At the r²SCAN level, W2ReTc in Fm-3m, cubic shows a formation energy from the elements of 0.05 eV per atom.